First-principles data

When a neutral Cu interstitial in TiSn3S4Se4 (C2) (24-atom cell, from the pure elements) is calculated with SevenNet-0 (machine-learned potential), the defect formation enthalpy ΔHf is -0.41 eV. When the neutral V_In defect in orthorhombic SrInSn4 (Immm) (24-atom cell, μi = μi(pure element)) is calculated with PET-OMAD-S (machine-learned potential), the defect formation enthalpy ΔHf is 0.28 eV. We ran r²SCAN on the neutral H_i defect in tetragonal Pd2AuIn (P4/mmm) (32-atom cell, μi = μi(pure element)) and found that its defect formation enthalpy ΔHf is 0.35 eV. When the neutral V_Sb defect (11-fold site) in orthorhombic Cs2Sb (Pnma) (48-atom supercell, Cs-rich conditions) is calculated with LDA (remark: doubtful: it includes the strain energy of another functional's geometry), the defect formation enthalpy ΔHf is 0.39 eV. When the neutral V_Sc defect (site 1 of 3) in tetragonal Sc5Au4In (P4/mmm) (40-atom cell, μi = μi(pure element)) is calculated with PBEsol, the defect formation enthalpy ΔHf is 2.42 eV. We ran SevenNet-l3i5+D3(BJ) (machine-learned potential) on the neutral Se_S defect (next to 4 Mg) in trigonal Mg3Cd3S2Se4 (P3m1) (36-atom cell, μi = μi(pure element)) and found that its defect formation enthalpy ΔHf is 0.47 eV. We ran PET-OMat-S (machine-learned potential) on the neutral Li_i defect in triclinic Li2TlMnBr6 (P-1) (30-atom cell, μi = μi(pure element)) and found that its defect formation enthalpy ΔHf is -2.35 eV. We ran HSE06 on the neutral H_i defect in monoclinic ordered InP0.4As0.4Sb0.2 (Cm) (30-atom cell, μi = μi(pure element)) (remark: doubtful: it includes the strain energy of another functional's geometry) and found that its defect formation enthalpy ΔHf is 1.68 eV.